compound	case	method	remark	result
extra H atom at an interstitial site in an m-HfO₂(010) stack between TiN(001) electrodes, O-enriched by 3.7 per nm²	2.2 Å from the electrode's outer plane at interface 1, 9.4×10¹³ per cm²	r2SCAN meta-GGA	one site in one model; not checked against measurements	ΔEf at the gate-electrode Fermi level, H₂ molecules as reference 0.07 eV
Ti_Zr in a stack of (010)-oriented m-ZrO₂ between (001)-oriented TiN electrodes with an O excess of 5.5 nm⁻²	3.1 Å from the electrode's outer plane at interface 1, in the monoclinic ZrO2, at a site bonded to 7 O, 9.2×10¹³ per cm²	HSE06 hybrid DFT	one site in one model; a hybrid's energy for a metal is a doubtful reference; not checked against measurements	formation energy at the electrode's Fermi level (against hcp Ti and hcp Zr) 1.27 eV